DFT results

1. CrNi2Pd in P4/mmm: BEEF-vdW magnetic moment 0.57 μB/atom
2. PbMnBr2I2 in #12, with the lattice vectors of PbCdBr2I2: rVV10 magnetic moment 0.83 μB/atom
3. Ni2Pt in #164: PBEsol+SOC magnetic moment 0.54 μB/atom
4. B19 TiAu martensite, (001) in-plane biaxial strain of +1.5%, no out-of-plane cell relaxation: AM05 magnetic moment 0.23 μB/atom